First-principles data

1. low-cristobalite SiO₂(101) (single-silanol coverage: 4.9 nm⁻²), band of the rock of CH2 bonded to two C (the lower in wavenumber of 2 such; one mode per cell) at the reacting site after the step Ru(chd)(CO)3 → Ru(chd)(CO)2* + CO (chd = 1,3-cyclohexadiene), 1.6 nm² cell: rev-vdW-DF2 (remark: not checked against measurements; the product may have lower forms) per-cell infrared absorption intensity for light polarized normal to the surface 1.2 km/mol